a-InGaZnO4 obtained at a quenching rate of 270 K ps⁻¹, O atom (neighbours Ga at 1.85 Å (which has 4 O), Ga at 1.85 Å (4 O), In at 2.26 Å (5 O); 2.37 Å from the defect) at an O vacancy (charge +2; the missing O was bonded to 2 Ga and 1 Zn; nearest metals Ga at 2.1 Å, Ga at 2.7 Å, Zn at 2.7 Å, Ga at 3.4 Å and Zn at 3.9 Å) by LAK on r2SCAN geometries (remark: such values missed their lab check; a learned potential made the glass) => ¹⁷O quadrupole coupling C_Q (eQV_zz/h) 5.29 MHz, asymmetry parameter of the nuclear quadrupole interaction 0.40